First-principles data

hybrid DFT (HSE06) run on Cu2CeK2S4 (space group #12) finished: calculated band gap = 1.29 eV
hybrid DFT (HSE06) run on SnAgK3S4 (space group #13) finished: calculated band gap = 2.15 eV
r2SCAN+U run on FeVO(PO4) (space group P-1) finished: calculated band gap = 0.48 eV
r2SCAN+U run on OsNiLiO4 (space group #74) finished: calculated band gap = 0.00 eV
DFT (r2SCAN) run on Ni5Fe (space group #12) finished: calculated band gap = 0.00 eV
DFT (PBE) run on NaB2F7 (space group #4) finished: calculated band gap = 7.96 eV
r2SCAN+U run on MgCo2V2O8 (space group C2/m) finished: calculated band gap = 2.73 eV
hybrid DFT (HSE06) run on AgLu2F7 (space group #12) finished: calculated band gap = 5.40 eV